When a Si atom (bonded to 3 O at 1.59 to 1.63 Å and 1 Si at 2.39 Å; 1.1 Å from the defect's centre; 4.2 Å into the amorphous SiO2 from the interface) at an O vacancy (charge 0; 3.1 Å into the amorphous SiO2 from the interface) in a stack of SiO2/4H-SiC(11-20) is calculated with r2SCAN ΔSCF on HSE06 geometries (remark: atoms' shifts narrowly missed their lab check; one small model of the interface; the frozen core made Si's shifts 12% too large in test molecules), the XPS binding-energy shift of Si 2p from the same atom's defect-free value is -0.70 eV. When a Si atom (bonded to 1 S at 2.15 Å and 3 Si at 2.30 to 2.36 Å; bonded to the added S; 0.9 Å into the Si from the interface) at a Si dangling bond (backed by three Si, a centre of the Pb family) with added SH (charge 0; 0.3 Å into the amorphous SiO2 from the interface) in a stack of structural model 3 of SiO2 on (001)-oriented Si is calculated with PBEsol ΔSCF on HSE06 geometries (remark: atoms' shifts narrowly missed their lab check; one small model of the interface; the frozen core made Si's shifts 12% too large in test molecules), the XPS binding-energy shift of Si 2p from the same atom's defect-free value is 0.31 eV, the initial-state term of ΔE_B(Si 2p) relative to the same atom in the defect-free model is 0.38 eV and the Si 2p chemical shift due to final-state effects, relative to the same atom in the defect-free system is -0.07 eV.